Relaxed structures from a DFT study of Nb on Zr's site next to Si on Zr's site in ZrO2 (P21/c)

They can include metastable forms, forms that only their symmetry keeps from distorting, and reference structures, such as a clean host or a free molecule. Many lattices were held, and may come from another functional. Learned potentials proposed many of the starting structures, and made any amorphous part.

A supercell with the defect (1 Nb, 96 O, 1 Si and 46 Zr atoms, net moment 1 μB), relaxed in HSE06:
144
Lattice="-4.2917 -10.4497 -5.2508 4.2917 -10.4497 5.2508 -11.1685 5.2249 5.2802" pbc="T T T"
Zr -3.442 -10.191 -3.809
O -4.947 -9.11 -2.702
O -4.483 -11.779 -2.527
O -4.508 -6.569 -2.438
O -2.552 -9.432 -1.997
O -2.559 -14.835 -1.815
O -7.771 -9.545 -1.811
O -2.599 -4.316 -1.823
Zr -6.054 -10.672 -1.523
Zr -6.066 -5.449 -1.514
Zr -3.787 -13.305 -1.122
Zr -8.974 -8.052 -1.104
Zr -3.803 -8.054 -1.103
O -2.148 -17.409 -0.759
O -7.269 -12.142 -0.769
O -2.126 -12.123 -0.819
O -12.427 -6.911 -0.763
O -7.273 -6.923 -0.761
O -2.094 -6.912 -0.762
O -0.219 -9.18 -0.152
O -5.365 -14.396 -0.138
O -0.23 -14.363 -0.135
O -10.515 -9.181 -0.109
O -5.371 -9.175 -0.108
O -5.372 -3.951 -0.118
O -0.195 -3.98 -0.115
O -10.567 -3.948 -0.123
O -0.437 -19.748 -0.014
O -4.917 -11.724 0.112
O -10.091 -6.491 0.129
O -4.927 -6.497 0.151
O 0.082 -16.83 0.274
O -3.008 -8.782 0.745
O -3.034 -13.963 0.77
O -8.193 -8.741 0.793
O -8.211 -3.525 0.788
O -3.025 -3.534 0.795
Zr -1.337 -18.099 1.107
Zr -6.488 -12.848 1.092
Zr -1.33 -12.837 1.094
Zr -11.646 -7.621 1.123
Zr -6.476 -7.606 1.107
Zr -1.32 -7.622 1.107
Zr -11.628 -2.371 1.143
Zr -6.5 -2.39 1.125
Zr -1.327 -2.392 1.101
Zr -4.228 -15.448 1.529
Zr 0.893 -15.441 1.546
Zr 0.907 -10.256 1.529
Zr -9.329 -10.207 1.528
Zr -4.229 -10.235 1.517
Zr -9.401 -5.008 1.521
Zr -4.233 -5.001 1.527
Zr 0.991 -5.043 1.555
Zr -4.261 0.227 1.552
O -2.548 -11.363 1.845
O -7.649 -11.338 1.842
O -12.837 -6.069 1.787
O -7.706 -6.142 1.849
O -2.57 -16.589 1.877
O -2.539 -6.161 1.868
O -7.707 -0.922 1.895
O -2.552 -0.917 1.863
O -5.82 -14.327 2.506
O -0.659 -14.326 2.506
O -10.911 -9.203 2.533
O -5.807 -9.106 2.509
O -0.681 -9.119 2.494
O -10.97 -3.878 2.484
O -5.798 -3.887 2.49
O -0.588 -3.902 2.494
O -5.818 1.364 2.525
O -5.399 -16.989 2.778
O -5.329 -11.784 2.762
O -0.23 -11.799 2.763
O -10.546 -6.598 2.759
O -5.365 -6.57 2.764
O -0.184 -6.579 2.764
O -10.509 -1.349 2.79
O -5.382 -1.332 2.821
O -10.32 -12.277 3.175
O -3.479 -14.748 3.414
O -8.735 -14.559 3.372
O -8.595 -9.566 3.427
O 1.623 -9.576 3.42
O -3.479 -9.526 3.411
O -8.642 -4.329 3.405
O -3.45 -4.307 3.4
O -8.632 0.891 3.454
Zr -6.95 -15.885 3.732
Zr -1.781 -10.669 3.74
Zr -6.853 -10.614 3.717
Zr -6.939 -5.459 3.73
Zr -1.754 -5.452 3.732
Zr -12.098 -5.432 3.708
Zr -12.016 -10.782 3.847
Zr -12.068 -0.218 3.772
Zr -6.948 -0.242 3.799
Si -9.287 -13.195 4.131
Zr -4.68 -13.284 4.154
Zr 0.489 -13.277 4.163
Zr -9.838 -8.081 4.175
Zr 0.458 -8.086 4.171
Zr -4.666 -8.039 4.172
Zr -9.819 -2.848 4.185
Zr -4.656 -2.847 4.155
Zr -9.849 2.396 4.17
O -8.015 -12.193 4.414
O 2.185 -12.165 4.499
O -2.994 -12.14 4.498
O -8.143 -6.932 4.486
O -2.991 -6.899 4.508
O -8.103 -1.749 4.549
O -6.216 -9.17 5.139
O -1.133 -9.181 5.138
O -6.229 -3.948 5.077
O -5.81 -11.712 5.422
O -0.65 -11.724 5.41
O -10.956 -6.497 5.39
O -5.82 -6.48 5.388
O -0.662 -6.486 5.398
O -10.896 -1.289 5.435
O -10.902 3.908 5.396
O -5.84 -1.307 5.534
O -9.211 -13.794 5.736
O -9.042 -8.789 6.031
O -9.032 -3.576 6.037
O -3.892 -3.528 6.015
O -3.91 -8.726 6.072
O 1.175 -8.723 6.077
O -9.02 1.672 6.077
Zr -7.379 -7.611 6.387
Zr -2.226 -7.584 6.389
Nb -7.333 -2.516 6.396
Zr -5.096 -10.219 6.811
Zr -5.197 -4.952 6.757
O -8.555 -11.381 7.115
O -8.649 -6.244 7.147
O -3.458 -6.087 7.155
O -8.353 -0.985 7.188
O -6.939 -4.12 7.548
O -6.671 -9.12 7.776
O -6.221 -6.587 8.024
Zr -7.783 -5.414 9.017
